Task: estimate the rev-vdW-DF2 result for the band of the O-H stretch of hydrogen-bonded OH bonded to Ga (2 modes per cell) on OH-covered β-Ga₂O₃(010) with 5.8 terminal OH nm⁻² and 5.8 bridging OH nm⁻² (cell area 1.4 nm²) (remark: such values missed their lab check in r2SCAN+rVV10).
Answer: harmonic wavenumber (intensity-weighted mean) 3391 cm-1

Q: What does HSE06 at r2SCAN's lattice give for a substitutional aluminum impurity at the indium site adjacent to a substitutional carbon impurity at the oxygen site (AlIn–CO) in bixbyite diindium trioxide (charge +2, C1 symmetry, local vibrational mode: the 2nd highest of 7, an asymmetric O-C-O stretch) (remark: its lab check passed, but had no case like this; the structure may be metastable in r2SCAN)?
A: The harmonic wavenumber is 1431 cm-1.

Q: What does HSE06 at r2SCAN's lattice give for Al on Hf's site next to N on O's site in monoclinic HfO2 [P21/c] (charge +3, at a 3-fold site of O, C1 symmetry, local vibrational mode: the 2nd highest of 2, an asymmetric O-N-O stretch) (remark: its lab check passed, but had no case like this)?
A: The harmonic wavenumber is 1078 cm-1.

Q: What does ωB97X-D3(BJ) give for gaseous SiF2 (name: silicon difluoride)?
A: The harmonic wavenumber (mode 1 of 3 in ascending order) is 341 cm-1, the harmonic wavenumber (mode 2 of 3 in ascending order) is 857 cm-1 and the harmonic wavenumber (mode 3 of 3 in ascending order) is 868 cm-1.

Q: What does rev-vdW-DF2 give for the band of the C-C stretch of CH3 bonded to C (one mode per cell) at the reacting site after the step Hf(NEtMe)4 → Hf(NEtMe)3* + NEtMe* on pristine Si(100) in the p(2×2) asymmetric-dimer structure (cell area 1.2 nm²) (remark: the product may have lower forms)?
A: The harmonic wavenumber is 1024 cm-1.

Task: estimate the r2SCAN+rVV10 result for the band of the O-H stretch of weakly hydrogen-bonded OH bonded to Si (the higher in wavenumber of 2 such; one mode per cell) at the reacting site after the step Hf-O-H* + HfCl4 → Hf-O-HfCl3* + HCl (earlier: HfCl4 binds at O-H and loses Cl as HCl, then H2O replaces the grafted group's Cl with OH, releasing HCl (three times)) on hydroxylated α-cristobalite SiO₂(101) (single silanols, 4.9 OH/nm²) (cell area 1.6 nm²) (remark: such values missed their lab check in r2SCAN+rVV10; the product may have lower forms).
Answer: harmonic wavenumber 3698 cm-1 and harmonic wavenumber with D in place of H 2693 cm-1

Task: estimate the r2SCAN result for interstitial H next to interstitial H in wurtzite AlN [P63mc] (charge 0, C3v symmetry, local vibrational mode: the 2nd highest of 3, a rattling of H2 mixed with its rotation, which is far from harmonic, 2-fold degenerate).
Answer: harmonic wavenumber 1298 cm-1, harmonic wavenumber (from the fewer displacements used to compare functionals) 1300 cm-1 and harmonic wavenumber (D in place of H at both of the defect's H) 946 cm-1

Task: estimate the r2SCAN+rVV10 result for the band of the antisymmetric N-H stretch of hydrogen-bonded NH2 bonded to Si (one mode per cell) at the reacting site after the step N-H* + Hf(NEtMe)4 → N-Hf(NEtMe)3* + HNEtMe on β-Si₃N₄(0001) with 6.0 NH₂/nm² and 6.0 NH/nm² (cell area 1.5 nm²) (remark: such values missed their lab check in r2SCAN+rVV10; the product may have lower forms).
Answer: harmonic wavenumber 3567 cm-1 and harmonic wavenumber with D in place of H 2621 cm-1